Calculated properties

* ordered Zn0.5Hg0.5S0.25Se0.75 (P3m1): PBEsol B0 59 GPa
* Ga3InNAs3 (Cm): PET-OMAD-S (machine-learned potential) B0 72 GPa